Calculated properties

When the reaction O(surface) + Cl2(g) → 2 Cl(surface) + 1/2 O2(g) on Cl-substituted α-quartz SiO2(0001) (1.4 O nm⁻² removed from the clean siloxane surface, 2 Cl added per O removed) (1.44 nm² supercell) is calculated with rev-vdW-DF2//r2SCAN+rVV10 (remark: not checked against measurements; a rebuilt layer, which a real surface needn't reach), the mean differential reaction energy over the range from zero to this coverage is 0.65 eV.
We ran harmonic transition-state theory on r2SCAN+rVV10//rev-vdW-DF2 on bond cleavage in N2O* to yield N2* and O* on Ru(0001) with an acetylacetonate adlayer of 2.5 ligands nm⁻² (1.59 nm² cell, acac: acetylacetonate) (remark: the same calculation in rev-vdW-DF2 missed its lab check on clean surfaces' barriers) and found that its log10 kf(200 °C) in s⁻¹ is 11.6, its log10 kf(300 °C) in s⁻¹ is 11.9, its log10 kf(400 °C) in s⁻¹ is 12.1, its log10 kb (s⁻¹ per site, unit coverages) at 300 °C is -11.1 and its log10 γ (reaction probability per gas-phase collision with the surface, no blocking by the layer, 300 °C) is 0.0.
When the reaction Ni(CH2CHCH2)(Cp)* → Ni(Cp)* + CH2CHCH2* on Ni-terminated δ-Ni2Si(100) (axes b < a < c) precovered with 5.7 CH3 per nm² (1.05 nm² cell) is calculated with rev-vdW-DF2 (remark: this method missed its lab check on clean surfaces' barriers; the layer rearranges into a higher form than its reference, and a lower one may exist), the activation barrier relative to the adsorbed reactant is 1.31 eV and the TS energy vs. gas-phase reactant is 0.67 eV.
We ran hybrid DFT (HSE06) on an O atom (bonded to 2 Si at 1.68 to 1.69 Å and 1 Hf at 2.72 Å; 4.3 Å from the defect's centre; 0.4 Å into the amorphous HfO2 from the interface) at a Si dangling bond (backed by three Si) with N in place of the Si (charge 0; 1.0 Å into the Si from the interface) in a stack of HfO2 on Si(001) (remark: one small model of the interface) and found that its q_IAO(O) in the ground state is -0.89 e.